First-principles data

formula, symmetry, theory, remark, ΔE_mix vs. C2/m HfTeS4 and C2/m HfSeS4 [meV per atom]
Hf2TeSeS8, P-1, SevenNet-l3i5+D3(BJ) (machine-learned potential), doubtful: the cell and its end members may not have kept one structure, -0.608